Simulation summary

Task: estimate the DFT-r2SCAN result for rhombohedral KBrF₂ (R3̄m, rhombohedral).
Answer: mean atoms-in-molecules (AIM) basin volume for K 20.8 Å3, mean atoms-in-molecules (AIM) basin volume for Br 37.5 Å3 and mean atoms-in-molecules (AIM) basin volume for F 16.2 Å3

Task: estimate the r2SCAN+rVV10 result for RbUOCl4 (C2/m).
Answer: mean atoms-in-molecules (AIM) basin volume for Rb 26.9 Å3, mean atoms-in-molecules (AIM) basin volume for U 16.8 Å3, mean atoms-in-molecules (AIM) basin volume for O 16.1 Å3 and mean atoms-in-molecules (AIM) basin volume for Cl 31.6 Å3